{"compound": "Hf2Al2C3", "space_group": "C2/m", "method": "GGA-PBEsol", "computed band-gap energy [eV]": 0.00}
{"compound": "Au5Ge", "space_group": "R32", "method": "MACE-MPA-0 (machine-learned potential)", "wavenumber of the lowest-lying optical phonon at the Brillouin zone centre (negative if imaginary) [1/cm]": 13.05}
{"compound": "disilver oxide (Ag2O)", "space_group": "R-3m", "system": "+1.2% (0001) biaxial strain", "method": "PET-MAD-S 1.6 (machine-learned potential)", "strain energy per atom [meV per atom]": 1.114, "average in-plane stress (σxx + σyy)/2 (tensile > 0) [GPa]": 1.012}
{"compound": "Mn2AlGa", "space_group": "P4/mmm", "method": "HSE", "remark": "doubtful", "second-order elastic constant C44 [GPa]": 45.69, "Poisson's ratio from the Hill-averaged bulk and shear moduli": 0.216, "vL (polycrystal) [km/s]": 4.915, "shear sound speed (polycrystalline) [km/s]": 2.956, "elastic Debye temperature θD [K]": 386.8}
{"compound": "ZrBa2S2Te2", "space_group": "I4/mmm", "method": "HSE", "cell volume per atom [Å³/atom]": 31.5}
{"compound": "K2AlInSb2", "space_group": "Cm", "method": "DFT-LDA", "cell volume per atom [Å³/atom]": 32.1}
{"compound": "Ta4Li3NaO12", "space_group": "Im-3", "method": "GGA-PBEsol", "remark": "doubtful", "conduction-band effective mass [m0]": 0.49}
{"compound": "BiLu5S4", "space_group": "Immm", "method": "GGA-PBEsol", "remark": "without LO-TO splitting", "highest-frequency Γ mode without LO–TO splitting [1/cm]": 314}
{"compound": "LiNi2Mn", "space_group": "Fm-3m", "method": "GGA-PBEsol", "cell volume per atom [Å³/atom]": 11.0}
{"compound": "V2ZrHfN4", "space_group": "P3m1", "method": "rev-vdW-DF2", "net magnetization [μB/atom]": 0.10}
{"compound": "Cu3IrTa4", "space_group": "Pmmm", "system": "uniaxial strain ∥ [010]: +1.5%", "method": "GGA-PBEsol", "density of states N(E) averaged over approximately EF ± 0.2 eV [states/eV per atom]": 0.728, "strain energy per atom [meV per atom]": 1.019, "longitudinal stress in uniaxial tension (+) or compression (−) [GPa]": 1.622}
{"compound": "BiScPb2O6", "space_group": "Fm-3m", "system": "at the lattice parameters of Pb2ScNbO6", "method": "GGA-PBEsol", "remark": "doubtful", "hole effective mass (harmonic mean over directions) [m0]": 0.822}
{"compound": "Ba3As2S8", "space_group": "P-3m1", "system": "-1.5% (0001) biaxial strain", "method": "r²SCAN", "length of lattice vector a [angstrom]": 6.680, "unit-cell parameter c [angstrom]": 8.871, "D_calc [g/cm3]": 3.965, "mean nearest-neighbor separation [angstrom]": 2.380, "d_min(Ba–first shell) [angstrom]": 3.072, "d_max from Ba to its first coordination shell [angstrom]": 3.666}
{"compound": "MoV11", "space_group": "Immm", "method": "HSE", "remark": "doubtful: it relaxed to a cell whose proportions differ from the given one's by over 8%", "density of states N(E) averaged over approximately EF ± 0.4 eV [states/eV per atom]": 0.926}
{"compound": "Ta3Co4Al", "space_group": "P4/mmm", "method": "PBEsol+DMFT", "computed band-gap energy [eV]": 0.00}
{"compound": "SnGe4Pb7", "space_group": "P3m1", "method": "rSCAN", "density of states N(E) averaged over approximately EF ± 0.4 eV [states/eV per atom]": 0.521}